Simulation summary

PET-OMat-S (machine-learned potential) run on CsRbPtBi2 in Cmcm finished: cell volume per atom = 41.4 Å3/atom
GGA-PBEsol run on Ru₃Ca₂O₈ in P1, #1, Sb at the Ru position (site 2 of 3), site fraction 1/6 finished: density of states within about 0.4 eV of the Fermi energy = 0.406 states/eV per atom, electron spin polarization in an energy window around EF = -14.77 %, net μ_spin per cell = 1.055 Bohr magnetons, highest spin moment of any atom = 0.584 Bohr magnetons
r²SCAN run on Au3Zn in Pm-3m finished: density of states within about 0.4 eV of the Fermi energy = 0.310 states/eV per atom
HSE run on (1 0 0)-oriented InZnAu₄Sr surface in I4̄m2, #119, 7.1 Å thick (remark: doubtful) finished: density of states within about 0.2 eV of the Fermi energy = 0.276 states/eV per atom
r²SCAN run on Sc2Ni3Sn2 in R3m, neutral Ni vacancy (8-fold site), 28-atom cell finished: density of states within about 0.4 eV of the Fermi energy = 0.653 states/eV per atom
HSEsol run on β-PbO2 in P42/mnm, (110) surface, 10.6 Å film finished: calculated band-gap energy = 0.65 eV [lab value: bulk PbO2 (β, P42/mnm): optical gap = 1.7 eV]
GGA-PBEsol run on Ni₂NbSi₂ in I4/mmm, #139 finished: density of states within about 0.2 eV of the Fermi energy = 0.592 states/eV per atom, shear modulus (VRH average) = 87.84 GPa, E_VRH = 231.2 GPa, elastic stiffness coefficient c11 = 285.6 GPa, elastic stiffness coefficient c12 = 164.3 GPa, elastic stiffness coefficient c13 = 163.2 GPa
GGA-PBEsol run on Pd₂Pt₉Ti in P4/mmm, #123, In at the Pd position, site fraction 1/4 finished: substitution energy = -1.16 eV
MACE-MPA-0 (machine-learned potential) run on SrZrGeO5 in C2/c, Sn substituting for Zr, 1 in 4 finished: substitution energy = 5.07 eV
HSE03 run on (1 1 0)-oriented BiNbZr₂ surface in P4/mmm, #123, 10.4 Å thick finished: electron work function = 4.09 eV
MACE-MPA-0 (machine-learned potential) run on Ca₃SiO₄Br₂ in P1̄, #2 finished: softest optical mode frequency at q = 0 (negative if unstable) = 58.99 cm^-1
AM05 run on In₂Pd₃S₂ in R3̄m, #166, O at the S position, site fraction 1/8 finished: density of states within about 0.4 eV of the Fermi energy = 0.445 states/eV per atom
GGA-PBEsol run on Pd₃Pt₁₂Ru in P4/mmm, #123, Cu at the Pt position (site 3 of 5), site fraction 1/24 finished: substitution energy = -0.22 eV
HSE03 run on (1 0 0)-oriented CrMn₂CGe surface in I4/mcm, #140, 5.2 Å thick (remark: doubtful: it includes the strain energy of another functional's geometry) finished: surface formation energy = 1.34 J/m2
HSE run on Pb4SSe2Te in P4/mmm finished: calculated minimum direct band gap = 0.493 eV
r²SCAN run on NbSrNO₂ in P4mm, #99, Si at the N position, site fraction 1/8 finished: lattice constant a = 3.953 Å, length of lattice vector c = 4.632 Å, mean distance between the dopant and the closest atom = 2.327 Å, relative change in volume per atom = 3.103 %